DFT results

| compound | symmetry | case | theory | remark | result |
|---|---|---|---|---|---|
| TiVCN | P4/mmm, tetragonal | (110)-oriented surface, film 4.1 angstroms in thickness | DFT-r2SCAN | - | mean distance to the nearest neighbour 2.001 Å; distance between the film's outermost nuclei 2.231 Å; shortest distance between two atoms 1.987 Å |
| MnFe | Pm-3m, cubic | (110)-oriented surface, film 9.7 angstroms in thickness | DFT (LDA) | doubtful | net magnetic moment 1.1 μB/atom |
| TaW | Cmmm | Zr substituting for Ta, 1 in 16 | DFT-r2SCAN | - | density of states within about 0.4 eV of the Fermi level 0.755 states/eV per atom |
| potassium hexafluorobismuthate | Ia-3 | Rb on the K site, 1-in-4 replacement | PBEsol+D3(BJ) | - | computed widest gap near the Fermi level 4.936 eV; computed gap between filled and empty levels 2.953 eV |